According to DFT-LDA, orthorhombic Al2In2BiAsSb2 (Fmm2, no. 42) (remark: doubtful: the gap is so narrow that the bands may be inverted) has a harmonic average of the effective mass of holes over crystal directions of 0.051 mₑ.

At the AM05 level, monoclinic CaTaNbO6 (Cm, no. 8) (remark: doubtful) shows a harmonic average of the effective mass of holes over crystal directions of 1.404 mₑ.

At the rVV10 level, monoclinic Bi4SOSe2Cl4 (Cm, no. 8) shows a harmonic average of the effective mass of holes over crystal directions of 1.049 mₑ and a maximum phonon frequency at Γ (simulation cell) of 396.6 cm^-1.

At the rSCAN level, trigonal CsRb2I3 (P-3m1, no. 164) shows a harmonic average of the effective mass of holes over crystal directions of 1.245 mₑ.